HfTiInN (space group P-3m1), (10-10) surface, 8.2 Å film / DFT-HSE06 / work function 3.81 eV
CdBaOPo (space group P6_3mc, hexagonal), (11-20) slab, 6.7 Å thick film / r2SCAN+D4 / ionisation energy 4.74 eV
ullmannite-type IrSbSe (space group P213), (001) surface, 12.4 Å film / HSE12 / theoretical energy gap 1.11 eV
CaAuSb (calcium gold antimonide), (10-10)-oriented film, ca. 8 Å thick, outermost gold exchanged for mercury / WC / work function 4.54 eV